Calculated properties

- GaInSe₂ (space group P6₃mc, no. 186), 2D sheet, 2-layer: PBE+D3(BJ) (remark: doubtful) ionization potential 5.41 eV
- (110) CaSrTe₂ surface (space group P4/mmm, no. 123), t_film = 9.7 Å: HSE06@PBE ionization potential 5.00 eV